Computed values

HSE06 on r2SCAN geometries gives an O atom (bonded to 1 In and 2 Ga at 1.88 to 2.08 Å) in amorphous InGaZnO4 (cooled at 3 K/ps) (defect-free, quenched sample 8) (remark: such values missed their lab check; a learned potential made the glass) a quadrupole coupling C_Q of ¹⁷O of 5.70 MHz.